First-principles data

free sheet of graphene, one impact of a neutral 35 eV Ar atom, incident along the normal, on a line that passes 1.10 Å from C at the top and 1.11 Å from C at the top, slab at 0 K, at the moment of the greatest force on the projectile | r²SCAN (remark: not checked against measurements; one trajectory, not a mean) | potential energy referenced to the undisturbed surface and a distant projectile: 17.83 eV
clean W(110) surface, one impact of a neutral 25 eV F atom, incident along the normal, on a line that passes 0.87 Å from W at the top and 0.84 Å from W 2.1 Å below the top, slab at 0 K, at the moment of the greatest force on the projectile | r2SCAN+rVV10 on r2SCAN geometries (remark: not checked against measurements; one trajectory, not a mean) | potential energy referenced to the undisturbed surface and a distant projectile: 12.57 eV
clean Pt(111) surface, one impact of a neutral 6.8 eV Xe atom, projectile launched 45° from the normal, aimed to miss one top-layer platinum atom by 1.31 Å and another by 1.61 Å, 0 K substrate, taken when the projectile feels the strongest force | PBEsol on r2SCAN geometries (remark: not checked against measurements; one trajectory, not a mean) | potential energy referenced to the undisturbed surface and a distant projectile: 1.99 eV
(100)-oriented Si slab with a 2×1 reconstruction and every dimer atom singly terminated by Cl, one impact of a neutral 25 eV H atom, incident along the normal, on a line that passes 1.91 Å from Si 1.2 Å below the top and 0.14 Å from Si 2.5 Å below the top, slab at 0 K, at the moment of the greatest force on the projectile | RPBE on r2SCAN geometries (remark: not checked against measurements; the pseudopotentials make the closest collision's repulsion too low; one trajectory, not a mean) | potential energy referenced to the undisturbed surface and a distant projectile: 23.28 eV
fluorinated monoclinic HfO2(-111), with 18.3 F per nm², one impact of a neutral 35 eV Ar atom, incident along the normal, aimed at a point 0.1 Å from the middle of the widest gap between the top atoms, on a line that passes 1.73 Å from F 1.0 Å above the top and 1.85 Å from F 0.3 Å above the top, slab at 0 K, at the moment of the greatest force on the projectile | RPBE on r2SCAN geometries (remark: not checked against measurements; one trajectory, not a mean) | potential energy referenced to the undisturbed surface and a distant projectile: 26.31 eV
clean Cu(111) surface, one impact of a neutral 25 eV O atom, normal impact on a slab at 0 K, aimed 0.1 Å away from the topmost Cu, with a top Cu atom 0.10 Å off the incident axis and another Cu, 2.1 Å deep, 1.36 Å off it, taken when the force acting on the projectile is strongest | r²SCAN (remark: not checked against measurements; one trajectory, not a mean) | potential energy referenced to the undisturbed surface and a distant projectile: 19.91 eV
clean Ru(0001) surface, one impact of a neutral 5 eV F atom, normal impact on a slab at 0 K, aimed 0.1 Å away from the topmost Ru, with a top Ru atom 0.10 Å off the incident axis and another Ru, 2.0 Å deep, 1.48 Å off it, taken when the force acting on the projectile is strongest | r²SCAN (remark: not checked against measurements; one trajectory, not a mean) | potential energy referenced to the undisturbed surface and a distant projectile: 3.74 eV
amorphous SiO<sub>2</sub> surface with a free OH density of 1.4 nm⁻², one impact of a neutral 5 eV H atom, incident along the normal, on a line that passes 0.34 Å from O 0.6 Å below the top and 1.46 Å from Si 1.2 Å below the top, slab at 0 K, at the moment of the greatest force on the projectile | r²SCAN (remark: not checked against measurements; one trajectory, not a mean; a learned potential made the glass) | potential energy referenced to the undisturbed surface and a distant projectile: 3.77 eV
bare Mo(110), one impact of a neutral 25 eV Ar atom, incident along the normal, aimed at a point 0.1 Å from the middle of the widest gap between the top atoms, on a line that passes 1.56 Å from Mo at the top and 1.72 Å from Mo at the top, slab at 0 K, at the moment of the greatest force on the projectile | PBEsol on r2SCAN geometries (remark: not checked against measurements; one trajectory, not a mean) | potential energy referenced to the undisturbed surface and a distant projectile: 12.65 eV